Simulation summary

Formula & Case & Functional & Mean Bader charge on the bonded O neighbors before the kick [e] \\
\hline
rearranged form of bare monoclinic HfO2(001), then modified (added HCl: 5.7 per nm²) & recoil ejection of HfCl2 from the surface, whole-group outward normal kick of HfCl₂ (shared ligands counted), surface bonds 5 Hf-O + 1 Cl-Hf, Hf depth 2.20 Å below the highest atom, 1.06 nm² cell at 0 K & r²SCAN & -1.32 \\